DFT results

Task: estimate the MACE-MPA-0 (machine-learned potential) result for Se at the S position in AgGeInS4 in I-4 (substitution level 1/20).
Answer: substitutional energy 0.09 eV

Task: estimate the PET-OMat-S (machine-learned potential) result for Al at the Ga position (site 3 of 4) in Ga4InN5 in Cm (substitution level 1/12).
Answer: substitutional energy -1.83 eV

Q: What does r2SCAN+D3(BJ)-ATM give for In at the Mg position in chalcopyrite MgP2Si in I-42d (substitution level 1/10)?
A: The substitutional energy is 1.89 eV.

Q: What does DFT (r2SCAN) give for S at the O position in B2O6RaSn in R-3 (substitution level 1/18) (remark: doubtful: the cell isn't fully relaxed)?
A: The substitutional energy is 3.52 eV.

Q: What does r2SCAN-L give for Au at the Cu position (6-fold site) in Cu3In3Ni4 in P-3m1 (substitution level 1/9)?
A: The substitutional energy is -0.20 eV.

Task: estimate the DFT (LDA) result for Si at the Ge position in Cu2GeS3 in Imm2 (substitution level 1/5) (remark: doubtful: it includes the strain energy of another functional's geometry).
Answer: substitutional energy -0.87 eV

Q: What does DFT-PBEsol give for Cu substituting for Rh (site 1 of 4) in Mg2Rh9Zn in P4/mmm (1 in 36)?
A: The substitutional energy is 0.09 eV.

Q: What does MACE-MPA-0 (machine-learned potential) give for Ge substituting for Sb in LiCa3SbO6 in R-3c (1 in 4)?
A: The substitutional energy is -0.06 eV.